First-principles data

1. CoHfMnSn (No. 216): BEEF-vdW density of electronic states g(E) within roughly 0.2 eV on either side of the Fermi level 0.239 states/eV per atom, mean Fermi velocity ⟨vF⟩ 1.582 10⁵ m/s, GH 97.45 GPa, Young's modulus (Voigt–Reuss–Hill average) 244.9 GPa, single-crystal elastic constant C11 296.6 GPa, single-crystal elastic constant C12 103.1 GPa
2. BeCdSnPbP4 (I-4): GGA-PBEsol E_form -0.04 eV/atom